{"formula": "VNbS5", "sg": "#11", "xc": "PBEsol+DMFT", "largest screened d-shell local moment in the paramagnetic phase [Bohr magnetons]": 0.625, "maximum instantaneous local moment of a d shell [Bohr magnetons]": 1.880, "quasi-particle mass in units of the bare band mass": 1.587}
{"formula": "CrNa2F4", "sg": "#14", "case": "bromine substitutional on fluorine (Br(F)) (3-fold site), 1-in-16 replacement", "xc": "PBEsol+DMFT", "largest screened d-shell local moment in the paramagnetic phase [Bohr magnetons]": 3.933, "maximum instantaneous local moment of a d shell [Bohr magnetons]": 3.966}
{"formula": "(110) Al2Co3Mg surface", "sg": "#123", "case": "slab thickness = 8.1 Å", "xc": "PBEsol+DMFT", "largest screened d-shell local moment in the paramagnetic phase [Bohr magnetons]": 0.678, "maximum instantaneous local moment of a d shell [Bohr magnetons]": 1.415, "quasi-particle mass in units of the bare band mass": 1.957}
{"formula": "Ni6FeMn", "sg": "#123", "xc": "PBEsol+DMFT", "largest screened d-shell local moment in the paramagnetic phase [Bohr magnetons]": 3.383, "maximum instantaneous local moment of a d shell [Bohr magnetons]": 3.576}